## PbTeO3 (P41), Sb on Te's site
DD-RSH-CAM results
(+3/+1) charge transition level above the VBM: 1.04 eV
(+3/+1) charge transition level below the CBM: 3.55 eV
(+1/-1) charge transition level above the VBM: 2.16 eV
(+1/-1) charge transition level below the CBM: 2.43 eV

## B-Nb2O5, titanium-for-niobium substitution
DD-RSH-CAM results
(+3/+2) charge transition level above the VBM: 1.40 eV